{"compound": "gas-phase dissociative electron attachment e⁻ + SiI(NMe2)3 → SiI(NMe2)2⁻ + NMe2", "method": "B2GP-PLYP-D3(BJ)//ωB97X-D3(BJ)", "remark": "not checked against measurements", "thermochemical reaction threshold ΔE(0 K) [eV]": 2.18}